First-principles data

With r²SCAN, we obtain for cleavage through a sheet of In on Al sites in the (10-10) plane of AlN [P63mc] (wurtzite structure, 1.62 In per nm² or 1 per 4 primitive cells of the plane, neutral cell, cut between atomic planes 1.79 Å apart, with Al and N outermost on both sides) (remark: not checked against measurements; may depend on the slab's thickness) a change in relaxed work of separation per In atom (bulk-to-surface segregation energy, negative if embrittling) of -0.66 eV, a relative change in relaxed cleavage energy compared with the pristine crystal of -3.5 % and a relaxed work of separation W_sep (both surfaces combined) of 4.67 J/m2.